DFT results

crystal; space group; system; theory; remark; energy of formation [eV]
triclinic Zn2Cd4S3Te3; #1; V_{S} (q = 0) defect (next to 3 Cd and 1 Zn), 24-atom supercell, elemental reference states; HSE06; doubtful: it includes the strain energy of another functional's geometry; 3.16
Ti2Pd5; P-1; neutral Ti vacancy, 28-atom cell, Pd-rich; PET-MAD-S 1.6 (machine-learned potential); -; 0.47